Computed values

Task: estimate the hybrid DFT (HSE06) result for a vacant Si site near the interface between a SiO<sub>2</sub> overlayer and Si<sub>0.75</sub>Ge<sub>0.25</sub>(110) constrained to the in-plane lattice of Si (0.8 Å into the Si0.75Ge0.25 from interface 2, at a site bonded to 1 O + 3 Si) (remark: one site in one model; includes a wider rearrangement of the stack; not converged with the cell's size; this method missed its lab check).
Answer: effective correlation energy U (charge -1) 0.59 eV

Task: estimate the hybrid DFT (HSE06) result for Ni on Si's site near the interface of pseudomorphic Si0.75Ge0.25 on Si(001) (1.9 Å into the Si from interface 1, at a site bonded to 4 Si) (remark: one site in one model).
Answer: effective correlation energy U (charge +1) 0.17 eV, effective correlation energy U (charge 0) 0.55 eV and effective correlation energy U (charge -1) 0.37 eV

Task: estimate the TASK result for O interstitial near the interfaces of Hf<sub>0.5</sub>Zr<sub>0.5</sub>O<sub>2</sub> on SiO<sub>2</sub> on Si(001) (0.6 Å into the Si from interface 1, the upper (001) face of Si against SiO2, bonded to 2 Si at charge 0, bonded to 2 Si at charge -2) (remark: one site in one model; its rebonding leaves an atom further out short of a bond; the defect moves or rebonds away from this site; not converged with the cell's size; its depth differs with its charge; the same calculation in HSE06 missed its lab check).
Answer: effective correlation energy U (charge -1) 0.29 eV

Task: estimate the DFT (r2SCAN) result for a near-interface V_C at SiO<sub>2</sub>/4H-SiC(1-100) (5.6 Å into the 4H-SiC from interface 2, at a site bonded to 4 Si) (remark: one site in one model; the same calculation in HSE06 missed its lab check).
Answer: effective correlation energy U (charge +1) 0.26 eV, effective correlation energy U (charge 0) 0.81 eV and effective correlation energy U (charge -1) 0.15 eV

Q: What does DFT (r2SCAN) give for V_O defect in the interface region of GeO<sub>2</sub> on Ge(001) (4.8 Å into the amorphous GeO2 from interface 1, at a site bonded to 2 Ge) (remark: one site in one model; the same calculation in HSE06 missed its lab check)?
A: The effective correlation energy U (charge 0) is 1.58 eV.

Task: estimate the HISS result for O_i near the amorphous-Al<sub>2</sub>O<sub>3</sub>/β-Ga<sub>2</sub>O<sub>3</sub>(-201) heterointerface (4.2 Å into the β-Ga2O3 from interface 1, bonded to 2 O at charge +2, bonded to 3 Ga at charge -2) (remark: one site in one model; not converged with the cell's size; the same calculation in HSE06 missed its lab check).
Answer: effective correlation energy U (charge -1) -0.86 eV

Task: estimate the DFT (r2SCAN) result for a-In-Zn-O (In:Zn = 5:1) containing an O_i defect (at a site where it rests at charge 0 as a peroxide ion, with O bonded to Zn at 1.98 Å, Zn at 2.05 Å, In at 2.22 Å, and O bonded to Zn at 2.01 Å, In at 2.42 Å, In at 2.44 Å) (remark: a learned potential made the glass; not checked against measurements, and a related check on crystals missed; a single hole may be bound too weakly; one site in one model; includes a lasting rearrangement of the glass; a lower form of another sort isn't counted; the holes would rather be in the valence band).
Answer: effective correlation energy U -0.96 eV

Task: estimate the hybrid DFT (HSE06) result for low-density amorphous InGaZnO<sub>4</sub> (mass density 5.53 g/cm³) containing an O_i defect (at a site where it rests at charge 0 as a peroxide ion, with O bonded to Zn at 1.89 Å, In at 2.10 Å, and O bonded to Ga at 1.88 Å, Zn at 2.13 Å) (remark: a learned potential made the glass; not checked against measurements, and a related check on crystals missed; a single hole may be bound too weakly; one site in one model).
Answer: effective correlation energy U -0.36 eV

Q: What does DFT (r2SCAN) give for a near-interface Si vacancy in HfSiO<sub>4</sub>/Si(001) (8.6 Å into the Si from interface 1, the upper (001) face of Si against HfSiO4, at a site bonded to 4 Si) (remark: one site in one model; a nearby site is lower; a lower state of another sort isn't counted; the same calculation in HSE06 missed its lab check)?
A: The effective correlation energy U (charge +1) is 0.44 eV.

Q: What does HISS give for Hf-on-Si substitution near the interface between an orthorhombic Hf<sub>0.5</sub>Zr<sub>0.5</sub>O<sub>2</sub>(100) overlayer and amorphous SiO<sub>2</sub> (2.1 Å into the amorphous SiO2 from interface 2, at a site bonded to 4 O) (remark: one site in one model; includes a wider rearrangement of the stack; involves a charge at which the stack's own anions bond to each other; not converged with the cell's size; its depth differs with its charge; the same calculation in HSE06 missed its lab check)?
A: The effective correlation energy U (charge +3) is -0.48 eV, the effective correlation energy U (charge +2) is 0.52 eV and the effective correlation energy U (charge +1) is 0.04 eV.

Q: What does TASK give for Zn on Hf's site near the interface of amorphous HfO2 on amorphous InGaZnO4 (2.6 Å into the amorphous HfO2 from interface 2, at a site bonded to 6 O) (remark: one site in one model; includes a wider rearrangement of the stack; the same calculation in HSE06 missed its lab check)?
A: The effective correlation energy U (charge -1) is -0.04 eV.

Task: estimate the TASK result for interstitial O near the interface of Al2O3 on cation-terminated In0.5Ga0.5As(001) (6.0 Å into the In0.5Ga0.5As from interface 2, the lower cation-terminated (001) face of In0.5Ga0.5As against Al2O3, bonded to 1 As + 1 Ga + 1 In at charge +2, bonded to 2 Ga + 2 In at charge -2) (remark: one site in one model; its depth differs with its charge; the same calculation in HSE06 missed its lab check).
Answer: effective correlation energy U (charge +1) -0.19 eV

Q: What does HISS give for H interstitial near the amorphous HfO<sub>2</sub>/amorphous SiO<sub>2</sub> interface (0.1 Å into the amorphous HfO2 from interface 1, bonded to 1 O at charge +1, bonded to 1 Si at charge -1) (remark: one site in one model; includes a wider rearrangement of the stack; the H stays a proton, with its electrons on the stack's own atoms; not converged with the cell's size; the same calculation in HSE06 missed its lab check)?
A: The effective correlation energy U (charge 0) is -3.14 eV.

Q: What does DFT (r2SCAN) give for N on O's site near the interface of amorphous Al2O3 on amorphous InGa3Zn2O8 (5.2 Å into the amorphous Al2O3 from interface 1, at a site bonded to 4 Al) (remark: one site in one model; not converged with the cell's size; the same calculation in HSE06 missed its lab check)?
A: The effective correlation energy U (charge 0) is 0.72 eV.

Task: estimate the DFT (r2SCAN) result for a vacant Al site close to the coherent, pseudomorphic Al<sub>0.25</sub>Ga<sub>0.75</sub>N/GaN(0001) interface (3.5 Å into the Al0.25Ga0.75N from interface 2, the N face, (000-1), of GaN against Al0.25Ga0.75N, at a site bonded to 4 N) (remark: one site in one model; a broken-symmetry spin state; the same calculation in HSE06 missed its lab check).
Answer: effective correlation energy U (charge 0) 0.93 eV

Q: What does HISS give for near-interface H interstitial in Si<sub>3</sub>N<sub>4</sub>/Si(111) (3.1 Å into the amorphous Si3N4 from interface 2, bonded to 2 Si at charge +1, bonded to 1 Si at charge -1) (remark: one site in one model; includes a wider rearrangement of the stack; the H stays a proton, with its electrons on the stack's own atoms; not converged with the cell's size; its depth differs with its charge; the same calculation in HSE06 missed its lab check)?
A: The effective correlation energy U (charge 0) is -1.05 eV.